First-principles data

compound & case & theory & remark & net growth per cycle of rhodium at a deposition temperature of 300 °C [atoms/nm²] & net growth per cycle of rhodium at a deposition temperature of 400 °C [atoms/nm²] \\
\hline
Rh(111) surface under thermal ALD of Rh with Rh(CH$_{2}$CHCH$_{2}$)(CO)$_{2}$, HI and H$_{2}$ supplied in turn & doses: 10 Pa for 2 s then 100 Pa for 10 s then 100 Pa for 10 s, with 5 s purges & a mean-field microkinetic model on r2SCAN+rVV10//rev-vdW-DF2 (worse than guessing on published processes) & this model missed its lab check; the model has no sink for the precursor's carbon, so any that stays limits growth; the slab's lower magnetic state isn't used; unlimited, CVD-like growth from an endless supply of gas, with solid C favoured & 10 & 220 \\